Calculated properties

compound, system, method, remark, one-third of the trace of the ¹H hyperfine tensor [MHz], principal hyperfine parameter Aii of ¹H (smallest in magnitude) [MHz], ¹H HFCC (intermediate-magnitude principal component) [MHz], ¹H hyperfine coupling tensor principal component (largest in magnitude) [MHz]
amorphous 2:3:1 indium-gallium-zinc oxide, "H atom (neighbours Ga at 1.57 Å (which has 3 O); nearest O at 2.49 and 2.64 Å) at an O vacancy with one H 6.0 Å away (charge 0; as H on metal; the missing O was bonded to 1 In and 2 Ga; the metals nearest to the vacant site are In at 2.0 Å, Zn at 2.2 Å, Ga at 2.5 Å, Ga at 3.0 Å and In at 3.1 Å)", r2SCAN, not checked against measurements; a learned potential made the glass; this form is never the stable one in HSE06, 5.1, 4.3, 4.6, 6.5
amorphous InGaZnO4, "H atom (neighbours Ga at 1.59 Å (which has 3 O), Zn at 1.88 Å (3 O); nearest O at 2.64 and 2.76 Å) at an O vacancy with one H 3.5 Å away (charge 0; as H on metal; the missing O was bonded to 1 In, 1 Ga and 2 Zn; the metals nearest to the vacant site are Zn at 1.6 Å, Ga at 2.1 Å, Zn at 2.2 Å, Zn at 2.2 Å and Zn at 3.6 Å)", LAK on r2SCAN geometries, not checked against measurements; a learned potential made the glass; this form is never the stable one in HSE06, 4.7, 3.2, 3.6, 7.2